Within TASK, a neutral C vacancy in RbCrC₂O₆ in R3̄ (40-atom cell) is found to have a total magnetic moment per cell of 8 μ_B and a largest single-site spin moment (m_max) of 3.075 μ_B.